Computed values

[rev-vdW-DF2//r²SCAN+rVV10] bare Ru(0001) surface, HfCl4 adsorbed on a full inhibitor layer of 1-hexene (bound by BuCHCH2 → C6H11* + ½ H2; 4.4 per nm²), slab cell with a surface area of 1.57 nm² (remark: not checked against measurements): molecular ΔE_ads (negative for binding) = -0.42 eV
[rev-vdW-DF2//r²SCAN+rVV10] bare cubic TaN(100), distorted, MoCl5 adsorbed on a full inhibitor layer of pyridine (bound by pyridine → C5H4N* + ½ H2; 5.2 per nm²), 1.54 nm² cell (remark: not checked against measurements; the adsorbed precursor is ionized, so this holds only at about one per cell; the ideal slab's distortion is peculiar to this cell; the reference layer relaxed to a lower form): molecular ΔE_ads (negative for binding) = -2.05 eV
[RPBE//r²SCAN+rVV10] (2×1) oxygen-covered W(110) surface (½ ML in threefold sites), bis(ethylcyclopentadienyl)ruthenium adsorbed, slab cell with a surface area of 1.13 nm² (remark: not checked against measurements): molecular ΔE_ads (negative for binding) = 0.49 eV
[ωB97M-V//r²SCAN+rVV10] a-Si₃N₄ surface bearing 4.3 NH₂ groups and 4.3 NH groups per nm², tris(methylcyclopentadienyl)yttrium adsorbed, slab cell with a surface area of 1.16 nm² (remark: not checked against measurements; one patch of a glass that a learned potential made; the reference surface relaxed to a lower form; the slab has a lower form): molecular ΔE_ads (negative for binding) = -1.63 eV
[rev-vdW-DF2//r²SCAN+rVV10] amorphous SiO₂ surface with an OH density of 4.1 nm⁻², dicarbonyl(cyclopentadienyl)(ethyl)ruthenium adsorbed on a full inhibitor layer of acetic acid (bound by AcOH + OH* → C2H3O2* + H2O; 3.4 per nm²), slab cell with a surface area of 1.45 nm² (remark: not checked against measurements; one patch of a glass that a learned potential made; the slab has a lower form): molecular ΔE_ads (negative for binding) = -0.65 eV
[rev-vdW-DF2//r²SCAN+rVV10] bare Cu(100) surface, bis(ethylcyclopentadienyl)ruthenium adsorbed on a full inhibitor layer of (dimethylamino)trimethylsilane (bound by SiMe3(NMe2) → SiC5H14N* + ½ H2; 2.0 per nm²), less one molecule per cell,, slab cell with a surface area of 1.01 nm² (remark: not checked against measurements; crowded by its periodic images): molecular ΔE_ads (negative for binding) = -0.88 eV
[HSE06-D3(BJ)//r²SCAN+rVV10] amorphous TiO2 with 4.1 OH per nm², carrying the product of O-H* + Mo(MeCp)(CO)2(NO) → O-Mo(CO)2(NO)* + MeCpH, H2 adsorbed, slab cell with a surface area of 1.46 nm² (remark: not checked against measurements; one patch of a glass that a learned potential made): molecular ΔE_ads (negative for binding) = -0.42 eV
[RPBE//r²SCAN+rVV10] TiN(111) capped with a complete F layer in place of the next N layer, bis(ethylcyclopentadienyl)ruthenium adsorbed, slab cell with a surface area of 0.93 nm² (remark: not checked against measurements): molecular ΔE_ads (negative for binding) = 0.22 eV
[rev-vdW-DF2//r²SCAN+rVV10] amorphous HfO₂ surface with an OH density of 6.7 nm⁻², diethylzinc adsorbed on a full inhibitor layer of aniline (bound by aniline + OH* → C6H6N* + H2O; 4.2 per nm²), less one molecule per cell,, slab cell with a surface area of 1.19 nm² (remark: not checked against measurements; one patch of a glass that a learned potential made): molecular ΔE_ads (negative for binding) = -0.56 eV
[rev-vdW-DF2//r²SCAN+rVV10] hexagonal-phase La₂O₃(0001) hydroxylated to 10.0 OH groups/nm², bis(ethylcyclopentadienyl)ruthenium adsorbed on a full inhibitor layer of butanethiol (bound by BuSH + OH* → C4H9S* + H2O; 5.8 per nm²), slab cell with a surface area of 1.20 nm² (remark: not checked against measurements; crowded by its periodic images; the slab has a lower form; the surface has many forms, and lower ones may exist): molecular ΔE_ads (negative for binding) = -0.50 eV
[rev-vdW-DF2//r²SCAN+rVV10] unpassivated a-Al₂O₃ slab without adsorbates, bis(ethylbenzene)molybdenum adsorbed, slab cell with a surface area of 1.11 nm² (remark: this method missed its lab check on desorption; crowded by its periodic images; includes a rearrangement of the surface; one patch of a glass that a learned potential made): molecular ΔE_ads (negative for binding) = -1.62 eV
[rev-vdW-DF2//r²SCAN+rVV10] bare Mo(110) surface, (cyclopentadienyl)indium adsorbed on a full inhibitor layer of (dimethylamino)trimethylsilane (bound by SiMe3(NMe2) → SiC5H14N* + ½ H2; 2.0 per nm²), slab cell with a surface area of 1.54 nm² (remark: not checked against measurements; it binds more strongly between the inhibitors): molecular ΔE_ads (negative for binding) = -0.36 eV